Computed values

According to r2SCAN with spin–orbit coupling, Ir3Fe (space group No. 65) has an anisotropy energy E_ani of 1.1 meV per magnetic atom. According to r2SCAN+U, TiCu3O4 (space group No. 12) has a net spin moment of 0.00 μB per atom. At the r2SCAN+rVV10 with HSE06 band edges level, a fcc Pt(110)/monoclinic Bi2In4S9(001) stack (remark: this method failed a lab check: a barrier's change between two metals on one substrate) shows a φ_Bn of 0.72 eV. According to r2SCAN with spin–orbit coupling, Ti2CoNi (space group Amm2) has an orbital magnetic moment of cobalt with spins along the b axis of 0.018 μ_B and a μ_orb of Co (spins ∥ c) of 0.025 μ_B. According to r2SCAN with spin–orbit coupling, FeMn3 (space group No. 123) has a μ_orb of Fe (spins ∥ c) of 0.034 μ_B and an orbital magnetic moment of iron with spins along the a axis of 0.046 μ_B. At the GW (G0W0 from r2SCAN) level, SnZnAg2Te4 (space group No. 82) shows a calculated electronic band gap of 0.97 eV. According to r2SCAN with spin–orbit coupling, CoLuSi (space group No. 62) has an orbital magnetic moment of cobalt with spins along the a axis of 0.050 μ_B. According to r2SCAN with hybrid band edges, the GaN/Nb2Si2O9 interface (remark: a learned potential made the glass; this method failed a lab check: barrier for electrons) has a CBO (insulator relative to the semiconductor) of 1.172 eV. At the r2SCAN with HSE06 band edges level, Mn replacing Cu (Mn_Cu) in CuBSeS (space group No. 9) (at the defect's most favorable μ limit) shows a formation energy at the VBM for charge state +1 of 0.56 eV. At the r2SCAN+rVV10 level, Na4HgBr4 (space group I4/m) shows a magnitude of the Hg quadrupole coupling constant of 20.0 MHz and a max. NQR freq. (Hg) of 10.0 MHz. At the r2SCAN level, Zn5VTi4 (space group No. 47) shows a (ρλ)_max (worst transport axis) of 21.3 ×10⁻¹⁶ Ω m². At the r2SCAN+rVV10 level, LaS (space group P63/mmc) shows a magnitude of the S quadrupole coupling constant of 1.83 MHz and a max. NQR freq. (S) of 0.916 MHz. According to r2SCAN, Zn2Co2Ge (space group No. 164) has a fractional change in magnetic moment per fractional change in volume of 4.53 and a bulk modulus of 111 GPa. At the r2SCAN level, Ir2La2Si (space group No. 15) shows an iridium electric field gradient (V_zz) of 44.1 ×10²¹ V/m² and a η_Q(Ir) of 0.41. At the r2SCAN level, SnScAuS3 (space group No. 63) shows a gold electric field gradient (V_zz) of -41.9 ×10²¹ V/m², a η_Q(Au) of 0.03, a magnitude of the Au quadrupole coupling constant of 555 MHz and a max. NQR freq. (Au) of 277 MHz. According to r2SCAN with HSE06 band edges, Nb on Li's site in Li3NbO4 (space group P2/c) (site 2e at 0 0.09 0.25) (remark: further charges may be stable) has a zero-phonon transition energy for hole capture by the q = +2 defect of 3.49 eV, a Franck–Condon shift for hole capture at charge +2 of 1.10 eV, an average vibrational quantum for hole capture by a center of charge +2 of 66 meV, a lower bound on the electron–phonon coupling strength (Huang–Rhys S) for hole capture at defect charge +2 of 16.8, a crossing-point barrier for nonradiative multiphonon hole capture by the center in charge state +2 of 1.29 eV and a peak emission energy E_em for hole capture at charge +2 (if radiative) of 2.39 eV. At the r2SCAN level, Pt2MnTa (space group No. 123) shows a tantalum electric field gradient (V_zz) of 0.70 ×10²¹ V/m², a magnitude of the Ta quadrupole coupling constant of 53.3 MHz and a max. NQR freq. (Ta) of 11.4 MHz. At the r2SCAN with spin–orbit coupling level, LiFeP2O7 (space group P21) shows a Fe orbital magnetic moment (spin quantization axis along [1 0 0.20]) of 0.013 μ_B and an orbital magnetic moment of iron with spins along the b axis of 0.014 μ_B. At the r2SCAN+rVV10 level, Cr(110)/MoN(10−11) (remark: this method failed its lab check) shows a wetting angle of 70 deg. At the r2SCAN with spin–orbit coupling level, Ni6Co2Cr (space group No. 69) shows an orbital magnetic moment of chromium with spins along the b axis of 0.005 μ_B. According to G0W0 from PBE, sulvanite VCu3S4 (geometry: r2SCAN) has a calculated minimum direct band gap of 2.37 eV. According to r2SCAN with HSE06 band edges, Al replacing Hf (Al_Hf) in Ti2HfCaO7 (space group No. 2) (2i site, fractional coordinates 0.5, 0.76, 0.97, growth regime where this defect forms most readily) has a defect formation enthalpy with the Fermi energy at midgap of 1.14 eV. According to r2SCAN, SnRh2SrP (space group No. 129) has a stiffness coefficient c11 of 149 GPa, a stiffness coefficient c12 of 79.1 GPa, a stiffness coefficient c13 of 110 GPa, a stiffness coefficient c33 of 187 GPa, a stiffness coefficient c44 of 56.4 GPa and a stiffness coefficient c66 of 34.0 GPa. According to r2SCAN+rVV10, tetragonal TaP(001) on a cubic ScN(100) substrate (remark: this method failed a lab check: work of separation) has a work of separation per unit area of 2.95 J/m². According to GW (G0W0 from r2SCAN), In2Ag2TeS3 (space group No. 5) has a calculated minimum direct band gap of 1.52 eV, a calculated E_gap with SO coupling of 1.50 eV and a calculated direct band gap with SOC of 1.50 eV. According to r2SCAN, In4PtNi (space group No. 123) has a platinum electric field gradient (V_zz) of -1.36 ×10²¹ V/m² and a η_Q(Pt) of 0.00. At the r2SCAN level, PbRbIO6 (space group No. 182) shows a Rb root mean square displacement (1D RMSD) at 298 K of 0.138 Å, a Pb root mean square displacement (1D RMSD) at 298 K of 0.102 Å, an I root mean square displacement (1D RMSD) at 298 K of 0.093 Å and an O root mean square displacement (1D RMSD) at 298 K of 0.118 Å. According to r2SCAN+rVV10 with HSE06 band edges, Pnma BiF3(100) on I4/mmm BaO2(110) (remark: this method missed its lab check) has a CBO (film relative to the substrate) of -1.10 eV. At the r2SCAN+rVV10 and r2SCAN level, Pd(O2)F2 (space group P-1) shows an electron polaron mass of 3.5 m_0 and a polaron mass for holes of 8.4 m_0. At the HSE06 with spin–orbit coupling level, BiLaS3 (space group No. 11) shows an undoped Seebeck coefficient at 600 K of -478 μV K⁻¹. According to r2SCAN with spin–orbit coupling, CrTiGe (space group No. 189) has a μ_orb of Cr (spins ∥ c) of -0.011 μ_B, an orbital magnetic moment of titanium with spins along the a axis of -0.012 μ_B and an orbital magnetic moment of chromium with spins along the a axis of -0.012 μ_B. According to r2SCAN+rVV10 shifted to the HSE06 gap, C12H9BrN2 (space group No. 2) has a coefficient of direct absorption for 589 nm light of 2.8 per μm.